Calculated properties

r²SCAN predicts that HfRh6Sb [P4/mmm] has a resistivity times mean free path along worst axis of 13.3 ×10⁻¹⁶ Ω m².
r²SCAN gives intermetallic Mg6InGa5 [Immm] a resistivity times mean free path along worst axis of 9.86 ×10⁻¹⁶ Ω m².
r²SCAN gives intermetallic La2ScIn [P4/mmm] a resistivity times mean free path along worst axis of 21.5 ×10⁻¹⁶ Ω m².
r²SCAN gives intermetallic La2Pd5Ga4 [Fmmm] a resistivity times mean free path along worst axis of 23.7 ×10⁻¹⁶ Ω m².